Calculated properties

We ran DD-PBE0 on HSE06 geometries on a complex of a Ti atom occupying a Hf lattice site and a C atom occupying an O lattice site in monoclinic hafnium oxide (space group P2_1/c, monoclinic) (charge -1, spin 1/2, on the O site with 4 Hf at a mean 2.20 Å, about C1 symmetry, nucleus: Hf with 6 O at 2.03 to 2.28 Å and 1 C at 2.25 Å, 2.25 Å from the atom with the most spin) (remark: hardly checked against measurements for such a metal; this charge is never the stable one; the isotropic part lacks core polarization) and found that its ¹⁷⁷Hf Fermi contact hyperfine interaction is 30.1 MHz and its ¹⁷⁷Hf anisotropic hyperfine parameter b (A∥ = a + 2b) is 4.44 MHz.